formula  system  functional  remark  activation energy of the reverse reaction from the separately adsorbed products [eV]
BH3* → BH2* + H* on Mo(110) precovered with 10.7 O/nm²  supercell area of 1.12 nm²  optB88-vdW//rev-vdW-DF2  the same calculation in rev-vdW-DF2 missed its lab check on clean surfaces' barriers; the layer rearranges into a higher form than its reference, and a lower one may exist; the layer rearranges into a lower form than its reference; the layer has a lower arrangement that the search missed; the barrier may be far too high, as the path may not begin at the reactant's lowest pose; the barrier may be too low, as DFT didn't follow the whole path  1.04